DFT results

crystal; space group; system; method; result
CuInS₃Ti; Cmcm, #63; -; r2SCAN meta-GGA; "shear modulus 26 GPa; Young's modulus 64 GPa"
PbBe3O4; Ama2; (010) surface; r2SCAN meta-GGA; surface energy 0.9 J/m²